Calculated properties

the reaction SiCl2* → SiCl* + Cl* on Ni-terminated δ-Ni2Si(100) (axes b < a < c) by optB88-vdW//rev-vdW-DF2 (remark: the same calculation in rev-vdW-DF2 missed its lab check) => forward barrier E_a,fwd, referenced to the adsorbed reactant 0.09 eV, energy of the activated complex relative to the reactant in the gas phase -2.47 eV
monoclinic TaCl5 in #12 by RPBE//rev-vdW-DF2 (remark: not checked against measurements; has imaginary modes) => formation enthalpy -1.3 eV per atom [experimental value: formation enthalpy -205.05 kcal/mol, or -1.482 eV/atom (298 K, chlorination calorimetry)]
aqueous conversion of [Cu(CO3)(H2O)4] (distorted octahedral, doublet, ligand bound by 2 O) to [Cu(CO3)(H2O)3] (square pyramidal, doublet, ligand bound by 2 O), balanced by liquid water; ligand, in any protonation state: carbonate by ωB97M-V/SMD//B3LYP-D4 with no outer waters (remark: not checked against measurements) => standard Gibbs energy change at 25 °C -6.8 kJ/mol
dissociation step Al(CH3CH(CH2)CH3)Br_ads → Al(CH3CH(CH2)CH3)_ads + Br_ads at the Al/Sc-terminated (111) face of Al3Sc by r2SCAN+rVV10//rev-vdW-DF2 (remark: the same calculation in rev-vdW-DF2 missed its lab check) => forward barrier E_a,fwd, referenced to the adsorbed reactant 0.10 eV
a vacancy of O at the 180° domain wall on (010) in polar orthorhombic (Pca21) ZrO2, with the tetragonal pattern reversed and the polar layers in register, which is locally Pbca, charge 0, defect at (0.25, 0.25, 0.25) of the non-polar parent's cell, 4-fold O site, one defect per 54 Å² of wall by HSE06 on r2SCAN+rVV10 geometries (remark: not checked against measurements) => defect–domain-wall binding energy (positive = attractive) 0.020 eV, magnitude of the defect energy difference between the two domains 0.001 eV
W (110), bare, reaction Hf(OtBu)4 → C16H35HfO4* + H* (by C-H scission; Hf(OtBu)4 = tetrakis(tert-butoxo)hafnium) at a full inhibitor layer of bis(dimethylamino)dimethylsilane (bound by SiMe2(NMe2)2 → SiC4H12N* + C2H6N*; 1.3 per nm²), less one molecule per cell,, slab cell with a surface area of 1.48 nm² by rev-vdW-DF2//r2SCAN+rVV10 (remark: not checked against measurements; crowded by its periodic images) => activation barrier relative to the adsorbed state 0.68 eV
4H-SiC, Si–H complex (Si_C–H_i), 4H polytype, charge +1, on the C site with 4 Si at 1.89 Å, atom: Si with 4 C at 1.88 to 1.91 Å, 2.6 Å from the defect by PBEsol ΔSCF on r2SCAN geometries (remark: such values missed their lab check; the frozen core may make Si's shifts 10 to 20% too large) => Si 2p binding energy shift with respect to the corresponding site in the pristine bulk 0.52 eV, Si 2p core-level shift with respect to the site-averaged pristine bulk value 0.50 eV
tetragonal (P42/nmc) HfO2 with Si on 6.25% of the cation sites, clamped to the polar phase's (111) plane at 0% biaxial strain, in its own lowest orientation, one quasi-random Hf30Si2O64 cell by LDA (remark: the same calculation in r2SCAN+rVV10 missed its lab check; the tetragonal cell is distorted, and is tetragonal only on average; linear only in small fields; functionals disagree widely) => direction-averaged clamped-strain static permittivity 46.0, static ε_zz at fixed strain, z along the film normal and the fourfold axis at about 55° to z 49.2, lowest principal clamped static permittivity ε^S 19.9, intermediate principal component of the static permittivity tensor (clamped) 41.8, largest principal static ε_r at constant strain 76.1